Calculated properties

InTaS2 (P-6m2)
functional: r2SCAN
main component Vzz of the EFG tensor at In: 6.21 ×10²¹ V/m²
In quadrupolar asymmetry parameter ηQ: 0.00
absolute value of the nuclear quadrupole coupling constant of indium: 116 MHz
highest nuclear quadrupole resonance frequency of indium: 19.3 MHz
main component Vzz of the EFG tensor at Ta: -10.5 ×10²¹ V/m²
Ta quadrupolar asymmetry parameter ηQ: 0.00

Ca3Pd7Cu2 (R-3m)
functional: r2SCAN
Drude plasma energy ħΩ_p: 3.45 eV
root-mean-square Fermi velocity: 4.81 ×10⁵ m/s
ρλ: 21.0 ×10⁻¹⁶ Ω m²
lowest free-carrier plasma energy: 2.78 eV
ħω_p (max): 3.74 eV
figure of merit ρλ along the optimal transport axis: 18.0 ×10⁻¹⁶ Ω m²